Simulation summary

(HF)3(NF3) (P1) / HSE06 hybrid DFT / computed band gap E_g 8.6 eV
tetragonal Ba2 Ca1 F8 Pb1 (I4/mmm) / HSE06 hybrid DFT / computed band gap E_g 6.2 eV
hexagonal B1 Ge3 Nb2 Zr3 (P63/mcm) / r2SCAN meta-GGA / computed band gap E_g 0.0 eV
monoclinic F7 Hg2 Sb1 (C2/m) / HSE06 hybrid DFT / computed band gap E_g 3.6 eV
orthorhombic P2 Rb2 Si1 (Ibam) / r²SCAN+rVV10 / computed band gap E_g 1.5 eV
rhombohedral O6 Ti1 W1 Zn1 (R3) / r2SCAN meta-GGA / computed band gap E_g 3.0 eV
orthorhombic Cd1 Sb1 Tl1 (Pnma) / HSE06 hybrid DFT / computed band gap E_g 0.0 eV
rhombohedral O12 P3 Rb1 Ti2 (R-3c) / HSE06 hybrid DFT / computed band gap E_g 4.5 eV
trigonal Li2 Na1 Sb3 Zn3 (P3m1) / r2SCAN meta-GGA / computed band gap E_g 0.8 eV
LiCuZrS3 (Cmcm) / HSE06 hybrid DFT / computed band gap E_g 1.4 eV
monoclinic Bi1 Na1 P2 S6 (Pc) / DD-RSH-CAM with spin-orbit coupling / computed band gap E_g 2.0 eV
Li2Zn3O4 (Pmm2) / HSE06 hybrid DFT / computed band gap E_g 3.2 eV